Formula	Space group	System	Functional	Remark	Result
TiPSe	-	(001) film, about 12 Å thick (on the ordered crystal's own axes), with Te for the outermost Se	DFT (PBEsol)	-	work function Φ 4.83 eV
Ru2RhCo3Al6	#6	neutral aluminum antisite on the ruthenium site (site 1 of 2), calculated in a cell of 36 atoms	HSE06 hybrid DFT	-	average DOS within approximately ±0.4 eV of the Fermi level 0.172 states/eV per atom
Cu5Zn2Al	I4/mmm	(100) surface, 9.3 Å film	DFT-LDA	doubtful	average DOS within approximately ±0.2 eV of the Fermi level 0.273 states/eV per atom
VMo4	C2/m	(001) surface, 8.0 Å film	DFT (PBEsol)	-	average DOS within approximately ±0.2 eV of the Fermi level 0.831 states/eV per atom
SnMoTe4	P-6m2	neutral Sn-on-Te antisite (next to 3 Sn), 24-atom cell, from the pure elements	MS-PBEl	doubtful: it includes the strain energy of another functional's geometry	formation energy -0.26 eV
LaCu2InO4	#164	neutral copper antisite on the lanthanum site, calculated in a cell of 32 atoms	MVS	-	M_tot per cell 2 μ_B; maximum site-projected spin moment 0.797 μ_B
CaRu2As2	#139	antimony on the arsenic site, site fraction 1/10	r2SCAN meta-GGA	-	average DOS within approximately ±0.4 eV of the Fermi level 0.322 states/eV per atom
Y3AsS2(10-10) slab	#164	t_film = 6.8 Å	DFT (PBEsol)	-	average DOS within approximately ±0.2 eV of the Fermi level 0.509 states/eV per atom
La6RhCo2	#162	zirconium on the lanthanum site, site fraction 1/18	HSE06 hybrid DFT	-	substitutional energy 0.79 eV
MgAgP	#216	-	r2SCAN meta-GGA	-	volume per atom 18.9 A^3/atom
Zr3Rh2PdAl3	#189	-	DFT (PBEsol)	-	volume per atom 17.0 A^3/atom
Sc2ZrCoCu2Al3	#38	-	DFT (PBEsol)	-	E_f -0.48 eV/atom